NbSbTe8 (P422, no. 89), 1 + 1 superlattice by PET-OMat-S (machine-learned potential) → formation energy -0.10 eV/atom
Cd3ZnS2Te2 (Pm) by PET-MAD-S 1.6 (machine-learned potential) → formation energy -0.64 eV/atom
RuRhNi2 (P3m1) by PET-OMat-S (machine-learned potential) → formation energy 0.10 eV/atom
Ti2TaNbCu4 (P4/mmm, no. 123) by rSCAN (remark: doubtful: it includes the strain energy of another functional's geometry) → formation energy 0.08 eV/atom
WSSe, sheet by vdW-DF → formation energy -0.59 eV/atom
tetragonal WSi2 by DFT-PBEsol → formation energy -0.44 eV/atom; vs expt.: formation enthalpy -22.4 kcal/mol (298 K)
ordered CdS0.5Te0.5 (P-4m2, no. 115) by SCAN (remark: doubtful: it includes the strain energy of another functional's geometry) → formation energy -0.59 eV/atom
Co2Ni2SiGe3 (P1, no. 1), 2 + 2 superlattice by DFT-PBE → formation energy -0.33 eV/atom
Ti2NbVCr2N6 (P-3m1, no. 164), 2 + 2 superlattice by DFT-PBEsol → formation energy -1.22 eV/atom
MgPtHgSi (P63mc) by DFT-PBE → formation energy -0.34 eV/atom
GaNiZn2Sb2 (P-4m2), 1 + 1 superlattice by MACE-MPA-0 (machine-learned potential) → formation energy -0.05 eV/atom
Al2Ga2SbAs3 (P3m1), 4 + 4 superlattice by DFT-r2SCAN → formation energy -0.43 eV/atom